Within HSE06//r²SCAN+rVV10, Si(100)-p(2×2) + 6.8 S/nm², adsorbed on the bare buckled-dimer surface (1.18 nm² surface cell) (remark: a rebuilt layer, which a real surface needn't reach; r2SCAN+rVV10 missed its lab check on level shifts) is found to have a highest occupied level of the slab's upper half (relative to vacuum) of -6.26 eV and a lowest unoccupied level of the slab's upper half (relative to vacuum) of -4.62 eV.